Si2N2O glass, reaction Si-O + HBr → Si-Br + H-O of one molecule with one Si-O bond, attack at the Si of one SiO2N2 unit, 1.62 Å bond picked for low saddle-point energy, leaving O shared by 2 Si with a bridging angle of 120° by PBE0-D3(BJ) on r2SCAN+rVV10 geometries (remark: a learned potential made the glass) => theoretical E_LUMO − E_HOMO at Γ for the starting cell without the molecule 4.96 eV, theoretical HOMO–LUMO gap of the reactant-complex cell at Γ 4.94 eV
amorphous SiOCN containing 11 atomic percent hydrogen (modeled as Si40O40N18C10H14), reaction Si-N + H2O → Si-OH + H-N of one molecule with one Si-N bond, attack at Si bearing 2 O and 2 N, one 1.76 Å bond chosen as representative, leaving N attached to 3 Si with its other bonds 119° and 124° from it by r2SCAN+rVV10 (remark: the glass is a bond-switching model) => theoretical E_LUMO − E_HOMO at Γ for the starting cell without the molecule 4.68 eV, theoretical HOMO–LUMO gap of the reactant-complex cell at Γ 4.68 eV, theoretical Eg(Γ) at the transition state 4.66 eV, theoretical HOMO–LUMO gap of the product cell at Γ 4.60 eV